DFT results

According to PBEsol+D3(BJ), Al3B5N8 (Cm) (+2% uniaxial strain along [100]) has an electron effective mass of 0.40 electron masses.
At the WC level, Pb2SbCl (P3m1) shows an electron effective mass of 0.34 electron masses.
At the GLLB-SC level, SnSi5Ge6 (Pmm2) shows an electron effective mass of 0.27 electron masses.
According to DFT-PBE, PbGe2SiS5 (Cm) (on the lattice of PbGe2SiSe5) has an electron effective mass of 0.68 electron masses.
According to TPSS, HfTiO4 (P-4m2) (remark: doubtful) has an electron effective mass of 1.13 electron masses.
At the DFT-PBE level, zircon-type ScPO4 (I41/amd) (-1.5% uniaxial strain along [110]) (remark: doubtful) shows an electron effective mass of 2.33 electron masses.
According to DFT-PBE, beta-Y2Si2O7 (C2/m) has an electron effective mass of 0.52 electron masses.
According to DFT (LDA), SnGeSSe (Pm) (+3% biaxial strain in the (001) plane, other dimensions held) (remark: doubtful) has an electron effective mass of 0.49 electron masses.
At the DFT-PBE level, InAlN2 (Pmn21) (-3% biaxial strain in the (001) plane) shows an electron effective mass of 0.18 electron masses.
At the DFT-PBEsol level, LiCrS2 (C2/m) (remark: doubtful) shows an electron effective mass of 0.67 electron masses.
According to MS2, ScAlO3 (R3c) has an electron effective mass of 3.51 electron masses.
At the DFT-PBE level, spinel CdIn2O4 (Fd-3m) shows an electron effective mass of 0.15 electron masses.
According to rev-vdW-DF2, SnGe3Se3Te (Pm) (+3.6% shear strain between [100] and [010]) (remark: doubtful: the gap is so narrow that the bands may be inverted) has an electron effective mass of 0.27 electron masses.
According to DFT-PBE, WMo3Se2Te6 (Imm2) (+1.5% shear strain between [001] and [100]) has an electron effective mass of 0.78 electron masses.
According to DFT-PBEsol, La4O4SSe (P2/m) (+1.2% biaxial strain in the (001) plane) (remark: doubtful) has an electron effective mass of 0.90 electron masses.
According to rev-vdW-DF2, In2PCl (P-6m2) (remark: doubtful) has an electron effective mass of 0.77 electron masses.
According to DFT-PBE, ordered Ta1.5Nb0.5O5 (Pmm2) (-1% biaxial strain in the (100) plane) has an electron effective mass of 0.59 electron masses.
At the DFT-PBE level, NaSc2LiO4 (C2/m) (remark: doubtful) shows an electron effective mass of 1.17 electron masses.
At the GFN1-xTB (tight binding) level, WSSe (P3m1) (-1.5% uniaxial strain along [11-20]) (remark: doubtful) shows an electron effective mass of 0.66 electron masses.
At the rVV10 level, Mo4SSe7 (Pm) (-1.2% uniaxial strain along [100]) (remark: doubtful) shows an electron effective mass of 0.50 electron masses.
According to r2SCAN+D3(BJ), InBAsP (Pmn2_1) has an electron effective mass of 0.35 electron masses.
According to GLLB-SC, AlB3N4 (Imm2) (at 4.5 GPa) has an electron effective mass of 0.68 electron masses.
According to DFT-r2SCAN, ordered Cd0.5Zn0.5Te (P-4m2) (-1.2% biaxial strain in the (110) plane) has an electron effective mass of 0.10 electron masses.
At the DFT-r2SCAN level, CdMg2ZnS3Se (Cm) (+2.4% biaxial strain in the (001) plane) shows an electron effective mass of 0.22 electron masses.